Task: estimate the PW91 result for the hafnium zirconium carbide Hf3Zr2C5 (R-3m, rhombohedral) (+5.4% shear strain between [0001] and [1-100]).
Answer: density of states N(E) averaged over approximately EF ± 0.2 eV 0.139 states/eV per atom

Task: estimate the SCAN result for the magnesium cadmium zinc oxide MgCdZn2O4 (P4mm, tetragonal).
Answer: density of states N(E) averaged over approximately EF ± 0.2 eV 0.058 states/eV per atom